Computed values

When an interstitial H atom (Hᵢ) in La₆Ge₂RuS₁₄ in P3, trigonal is calculated with r²SCAN, against HSE06's band edges, the depth of the donor charge transition level from the CBM is 1.08 eV, the energy of the defect's acceptor level (E_VBM = 0) is 1.13 eV, the distance of the deepest charge transition level from the closer band edge is 1.08 eV and the formation energy of H_i⁺ at the VBM relative to H₂ gas is 0.38 eV.